Calculated properties

compound, case, functional, remark, infrared band strength per cell for out-of-plane polarisation [km/mol]
(101) surface of α-cristobalite SiO2 with 4.9 Q³ silanols/nm², "band of the Si-O stretch of OH bonded to Si (2 modes per cell) at the reacting site before the step O-Ru(C5H5)* + H2O → O-Ru(OH)* + CpH (earlier: RuCp2 binds at O-H and loses Cp as CpH), 1.6 nm² cell", r²SCAN+rVV10, not checked against measurements, 130
amorphous Si3N4 with 4.3 NH2 and 4.3 NH per nm², "band of the torsion of NH2 bonded to Si (mixed with the wag of NH2 bonded to Si; one mode per cell) at the reacting site after the step N-H* + HfCl4 → N-HfCl3* + HCl, 1.2 nm² cell", rev-vdW-DF2, "not checked against measurements; one small patch, and a learned potential made the glass; the product may have lower forms; less sure, as it couples to atoms that were held", 0.4